Calculated properties

| crystal | case | method | remark | result |
|---|---|---|---|---|
| Ta(HBr)(NH)/ε-TaN(10-11) (N-terminated surface) | - | RPBE//rev-vdW-DF2 | the same calculation in rev-vdW-DF2 missed its lab check | formation energy taking Ta(s), HBr(g), NH3(g) and H2(g) as the reference states -0.37 eV |
| interstitial O in amorphous In-Ga-Zn oxide (In:Ga:Zn = 5:1:6) | at a site where it rests at charge 0 as a peroxide ion, with O bonded to In at 2.24 Å, In at 2.31 Å, Zn at 2.42 Å, and O bonded to In at 2.20 Å, In at 2.31 Å, In at 2.35 Å, Fermi level at the conduction band minimum, against ½O2 | HISS | a learned potential made the glass; not checked against measurements, and a related check on crystals missed; a single hole may be bound too weakly; one site in one model | E_f (q = -1) -0.18 eV |
| an O vacancy near the interface of amorphous ZrO2 on amorphous Al2O3 | 3.1 Å into the amorphous ZrO2 from interface 2, at a site bonded to 2 Zr, Fermi level at the VBM of amorphous ZrO2, against O2 molecules | DFT-r2SCAN | one site in one model; a lower structure may be missing; not checked against measurements | E_f (q = +2) -0.10 eV |
| Al(CH3CH(CH2)CH3)3Cl(ads) on RuAl(100) (Al termination) | - | r²SCAN+rVV10//rev-vdW-DF2 | the same calculation in rev-vdW-DF2 missed its lab check | formation energy taking Al(s), CH4(g), HCl(g) and H2(g) as the reference states 5.11 eV |